DFT results

Task: estimate the DFT (r2SCAN) result for an ordered alloy with Pb substituting for 1 of 16 Ge atoms in Ge [Fd-3m, No. 227] (cell formula Ge15Pb, SG F-43m, charge 0, tensile axis [111], other σij = 0).
Answer: interatomic distance for the most elongated Ge–Ge neighbor pair under 0% tensile strain 2.501 Å, interatomic distance for the most elongated Ge–Ge neighbor pair under 1% tensile strain 2.519 Å, interatomic distance for the most elongated Ge–Ge neighbor pair under 2.5% tensile strain 2.547 Å, interatomic distance for the most elongated Ge–Ge neighbor pair under 5% tensile strain 2.597 Å, interatomic distance for the most elongated Ge–Ge neighbor pair under 7.5% tensile strain 2.654 Å and interatomic distance for the most elongated Ge–Ge neighbor pair under 10% tensile strain 2.722 Å